crystal & space group & case & functional & remark & result \\
\hline
Ru & P63/mmc & free-standing 1.07 nm thick (0001) film, 5 atomic layers, with 7.9 O atoms/nm² adsorbed in an ordered layer on the top face & r2SCAN & - & z(O) − z(highest film atom) 1.16 Å; d$_{min}$(O_ads–Ru) 1.98 Å \\
TiN & Fm-3m & free-standing 0.64 nm thick (100) film, 3 atomic layers, with 5.6 O atoms/nm² adsorbed in an ordered layer on the top face & r2SCAN & partly reconstructed from the ideal cut & z(O) − z(highest film atom) 1.63 Å; d$_{min}$(O_ads–Ti) 1.63 Å \\
Rh & Fm-3m & free-standing 0.66 nm thick (111) film, 3 atomic layers, with 8 O atoms/nm² adsorbed in an ordered layer on the top face & r2SCAN & magnetic here, unlike the bulk, perhaps spuriously & z(O) − z(highest film atom) 1.16 Å; d$_{min}$(O_ads–Rh) 1.96 Å \\
cubic nickel monoaluminide & Pm$\bar{3}$m & freestanding 3.04-nm-thick (110)-oriented thin film, slab of 15 atomic layers, ordered O adlayer (8.6 atoms/nm²) on the top surface & r2SCAN & - & z(O) − z(highest film atom) 0.80 Å; d$_{min}$(O_ads–Al) 1.77 Å; d$_{min}$(O_ads–Ni) 1.94 Å \\
hexagonal tantalum nitride & P$\bar{6}$m2 & freestanding 0.72-nm-thick (0001)-oriented thin film, ordered array of 6.7 oxygen adatoms per nm² on the upper face of 5 atomic layers ending in tantalum on both sides & r2SCAN & - & z(O) − z(highest film atom) 1.16 Å; d$_{min}$(O_ads–Ta) 2.00 Å \\
tetragonal molybdenum disilicide & I4/mmm & freestanding 0.59-nm-thick (101)-oriented thin film, 6 atomic layers thick, terminated on each side by Si 0.99 Å above the next Mo plane before relaxation, ordered top-side O adsorption at 7.4×10¹⁴ atoms/cm² & r2SCAN & - & z(O) − z(highest film atom) 0.82 Å; d$_{min}$(O_ads–Si) 1.61 Å \\
cubic cobalt aluminide & Pm$\bar{3}$m & freestanding 1.2-nm-thick (110)-oriented thin film, slab of 6 atomic layers, ordered O adlayer (8.9 atoms/nm²) on the top surface & PBEsol & - & z(O) − z(highest film atom) 0.86 Å; d$_{min}$(O_ads–Al) 1.80 Å; d$_{min}$(O_ads–Co) 1.88 Å \\
TiSi2 & Fddd & free-standing 1.7 nm thick (001) film, with a the shortest axis and c the longest, 8 atomic layers, with 5.1 O atoms/nm² adsorbed in an ordered layer on the top face & r2SCAN & - & z(O) − z(highest film atom) 0.80 Å; d$_{min}$(O_ads–Si) 1.76 Å \\